Q: What does r2SCAN give for Ge$_{3}$PbSi$_{2}$ [Pmn2$_{1}$, No. 31]?
A: The E$_{f}$ is 0.1 eV/atom.